{"formula": "PdCd2Cu2Au2", "sg": "Pm", "case": "2 + 2 superlattice", "xc": "DFT-r2SCAN", "average nearest-neighbor distance around Cu (CN = 8) [Å]": 2.664, "average nearest-neighbor distance around Cd (CN = 8) [Å]": 2.853}
{"formula": "BrHfI5Ti", "sg": "Cm, no. 8", "case": "superlattice with a 1 + 1 repeat", "xc": "DFT (LDA)", "remark": "doubtful: the k-mesh, or the interpolation on it, may be too coarse", "magnetic moment [Bohr magnetons per atom]": 0.1}
{"formula": "As2Nb2SiSn", "sg": "P2_1/m, no. 11", "case": "superlattice with a 2 + 2 repeat", "xc": "DFT-r2SCAN", "ρ [g/cm³]": 7.430, "average nearest-neighbor distance ⟨d_NN⟩ [Å]": 2.645, "lattice parameter along the a axis [Å]": 7.352, "unit-cell edge length b [Å]": 3.648, "cell length c [Å]": 8.040, "lattice parameter β (conventional cell) [deg]": 90.59}
{"formula": "Hf3Se2Te4Ti3", "sg": "R32, no. 155", "case": "superlattice with a 1 + 1 repeat", "xc": "PET-MAD-S 1.6 (machine-learned potential)", "K_0 [GPa]": 104}
{"formula": "CsGaKPb2Tl", "sg": "Pm, no. 6", "case": "superlattice with a 2 + 2 repeat", "xc": "DFT-HSE06", "calculated bandgap [eV]": 0.0}
{"formula": "AlAuGa2La", "sg": "Imm2, no. 44", "xc": "MACE-MPA-0 (machine-learned potential)", "formation energy from the elements [eV atom⁻¹]": -0.7}
{"formula": "HfInZr6", "sg": "P-6m2, no. 187", "xc": "DFT-PBEsol", "volume per atom [A^3/atom]": 22}
{"formula": "FeGa2MnNi4", "sg": "P4/mmm, no. 123", "xc": "DFT-PBEsol", "lattice parameter along the a axis [Å]": 3.682, "cell length c [Å]": 6.753, "ρ [g/cm³]": 8.795, "average nearest-neighbor distance ⟨d_NN⟩ [Å]": 2.496, "average nearest-neighbor distance around Ga (CN = 12) [Å]": 2.533}
{"formula": "AgHf", "sg": "P4/nmm, no. 129", "xc": "RPA@r2SCAN", "formation energy from the elements [eV atom⁻¹]": -0.1}
{"formula": "Ba2SSeSr2Te2", "sg": "Pm, no. 6", "case": "superlattice with a 2 + 2 repeat", "xc": "PET-OMat-S (machine-learned potential)", "volume per atom [A^3/atom]": 37}
{"formula": "ordered Rb0.5K0.5O", "sg": "Aem2, no. 39", "case": "superlattice with a 1 + 1 repeat", "xc": "SevenNet-0 (machine-learned potential)", "volume per atom [A^3/atom]": 21}
{"formula": "CGe2Si2Sn", "sg": "Pm, no. 6", "case": "superlattice with a 1 + 1 repeat", "xc": "TASK", "remark": "doubtful: differences from other cells or methods may come from unequal k-meshes, smearings or other settings", "near-Fermi-level density of states (DOS, window half-width ≈ 0.4 eV) [states/eV per atom]": 0.085}
{"formula": "HfTe4V", "sg": "P-3m1, no. 164", "case": "superlattice with a 2 + 2 repeat", "xc": "r2SCAN+D3(BJ)", "formation energy from the elements [eV atom⁻¹]": -0.7}
{"formula": "Dy2VAsO8", "sg": "I-4m2", "case": "1 + 1 superlattice", "xc": "DFT-PBEsol", "magnetic moment [Bohr magnetons per atom]": 0.8}
{"formula": "AlHfTi6", "sg": "P-6m2, no. 187", "case": "superlattice with a 1 + 1 repeat", "xc": "SCAN", "calculated bandgap [eV]": 0.0}
{"formula": "EuO2Rb", "sg": "R-3m, no. 166", "xc": "PBEsol+SOC", "near-Fermi-level density of states (DOS, window half-width ≈ 0.4 eV) [states/eV per atom]": 0.998, "highest spin magnetic moment among all atomic sites [μB]": 5.999, "largest absolute orbital contribution to an atom's magnetic moment [μB]": 1.118}
{"formula": "HfZrNi2Cu2Al2", "sg": "P-3m1", "case": "2 + 2 superlattice", "xc": "DFT-r2SCAN", "near-Fermi-level density of states (DOS, window half-width ≈ 0.4 eV) [states/eV per atom]": 0.455}
{"formula": "CaO6SrTi2", "sg": "P4/mmm, no. 123", "case": "superlattice with a 2 + 2 repeat", "xc": "DD-r2SCANH", "calculated bandgap [eV]": 3.6}
{"formula": "AuPdTa5V", "sg": "Pmm2, no. 25", "case": "superlattice with a 1 + 1 repeat", "xc": "PET-OMat-S (machine-learned potential)", "volume per atom [A^3/atom]": 17}
{"formula": "Fe4Co2SiGe", "sg": "P-4m2", "case": "1 + 1 superlattice", "xc": "DFT-PBEsol", "remark": "doubtful: two programs disagree under PBEsol", "spectral reflectance at 589 nm [%]": 62.68, "extinction coefficient at 589 nm": 4.067, "extinction coefficient at 193 nm": 1.911}
{"formula": "AsGeMgSb", "sg": "I2_12_12_1, no. 24", "case": "superlattice with a 1 + 1 repeat", "xc": "DFT-PBEsol", "remark": "doubtful: the gap is so narrow that the bands may be inverted", "hole conductivity effective mass (directional harmonic mean) [m0]": 0.073}
{"formula": "AgGaS2", "sg": "P3m1, no. 156", "xc": "DFT-r2SCAN", "formation energy from the elements [eV atom⁻¹]": -0.5, "measured": "AgGaS2 (I-42d): formation enthalpy -302.8 kJ/mol (298 K, EMF)"}
{"formula": "C3N6ScY", "sg": "Cm, no. 8", "case": "superlattice with a 1 + 1 repeat", "xc": "mBEEF", "median energy of optical transitions [eV]": 6.956}
{"formula": "NTa", "sg": "P6_3/mmc, no. 194", "xc": "PET-OMat-S (machine-learned potential)", "formation energy from the elements [eV atom⁻¹]": -1.1, "measured": "NTa (phase not stated): formation enthalpy -252.3 kJ/mol (298 K)"}
{"formula": "Sr2Au3Al4As", "sg": "P-4m2", "xc": "optB88-vdW", "remark": "doubtful: it includes the strain energy of another functional's geometry", "formation energy from the elements [eV atom⁻¹]": -0.7}
{"formula": "AlMo6Pt", "sg": "Pm-3, no. 200", "case": "superlattice with a 1 + 1 repeat", "xc": "DFT-PBEsol", "formation energy from the elements [eV atom⁻¹]": -0.2}
{"formula": "W2Co5Ir5", "sg": "Pmmm", "case": "1 + 1 superlattice", "xc": "DFT-r2SCAN", "near-Fermi-level density of states (DOS, window half-width ≈ 0.4 eV) [states/eV per atom]": 0.903, "spin polarization P close to the Fermi level [%]": -14.62, "highest spin magnetic moment among all atomic sites [μB]": 1.369}
{"formula": "MgP2", "sg": "I4_122, no. 98", "xc": "DFT-PBEsol", "K_0 [GPa]": 48}
{"formula": "ZrTiTa2V4Ge4", "sg": "Pmm2", "case": "1 + 1 superlattice", "xc": "AM05", "remark": "doubtful: it includes the strain energy of another functional's geometry", "formation energy from the elements [eV atom⁻¹]": -0.6}
{"formula": "Co2FeIr4Mn", "sg": "Pmmm, no. 47", "case": "superlattice with a 1 + 1 repeat", "xc": "SevenNet-0 (machine-learned potential)", "K_0 [GPa]": 235}
{"formula": "FePtNi", "sg": "P-6m2", "xc": "DFT-r2SCAN", "magnetic moment [Bohr magnetons per atom]": 1.4}
{"formula": "Hg4SSe4TeZn2", "sg": "Cm, no. 8", "case": "superlattice with a 1 + 1 repeat", "xc": "DFT-r2SCAN", "ρ [g/cm³]": 7.100, "average nearest-neighbor distance ⟨d_NN⟩ [Å]": 2.506, "lattice parameter along the a axis [Å]": 7.394, "unit-cell edge length b [Å]": 12.74, "cell length c [Å]": 6.993, "lattice parameter β (conventional cell) [deg]": 90.56}